Formula & Symmetry & Case & observed & Theory & Remark & Result \\
\hline
trigonal AsIn$_{2}$P & P3m1 & - & - & HSE06+D3(BJ) & - & computed VBM–CBM gap 0.9 eV \\
hexagonal PF$_{5}$ (phosphorus pentafluoride) & P6$_{3}$/mmc & +4.5% shear strain between [1-100] and [0001] & - & r2SCAN+D3(BJ) & - & E$_{strained}$ − E$_{unstrained}$ 0.344 meV atom⁻¹; stress in shear 0.167 GPa \\
orthorhombic C$_{4}$Ta$_{2}$WZr & Cmmm & +3% biaxial strain in the (010) plane, other dimensions held & - & PW91 & - & density of states N(E) averaged over approximately E$_{F}$ ± 0.2 eV 0.337 states/eV per atom \\
Te & C2/m & - & Te (hexagonal-rhombohedral, P3121): density 6.25 g/cm³ & PBEsol & - & unit-cell parameter a 7.514 angstrom; unit cell dimension b 4.336 angstrom; unit-cell edge length c 5.707 angstrom; volumetric mass density 6.837 g/cm^3; average nearest-neighbor distance 3.093 angstrom; cell angle beta (conventional cell) 90.01 deg \\
alpha-NaS & P-62m & -2% uniaxial strain along [1-100] & - & HSE06@PBE & - & computed VBM–CBM gap 1.8 eV \\
SbGaPAs & R3m & - & - & PBE & - & computed VBM–CBM gap 0.2 eV \\
orthorhombic Ge$_{2}$NbSi$_{2}$Ti$_{3}$ & Pmmm & +1.5% uniaxial strain along [001] & - & r2SCAN & - & volume per atom 16 Å^3/atom \\
orthorhombic Si$_{4}$TiW & Amm2 & -2% uniaxial strain along [100] & - & PBEsol & - & longest Ti bond length in the first coordination shell 2.701 angstrom; avg. transverse strain ε$_{T}$ 0.821 % \\
tetragonal AlFeLa$_{2}$O$_{6}$ & P4/mmm & - & - & RPBE & doubtful & magnetization M 0.2 μB per atom \\
rhombohedral CdCl$_{2}$ (cadmium chloride) & R$\bar{3}$m & - & - & r2SCAN+rVV10 & - & largest normal-mode wavenumber at the simulation cell's Brillouin-zone center 239.6 cm-1 \\
orthorhombic O$_{4}$SiSn & Pmn2$_{1}$ & +0.75% biaxial strain in the (100) plane & - & PET-MAD-S 1.6 (machine-learned potential) & - & E$_{strained}$ − E$_{unstrained}$ 1.528 meV atom⁻¹; avg. in-plane stress (+ = tension) 3.199 GPa \\
trigonal GeSi$_{3}$ & P3m1 & - & - & GFN1-xTB (tight binding) & - & volume per atom 23 Å^3/atom \\